Computed values

Q: What does PBEsol give for Ra₂AsPH₂ (Pm, No. 6)?
A: The E_mix (ref. RaAsH and RaPH, both R3m) is 2.529 meV/atom.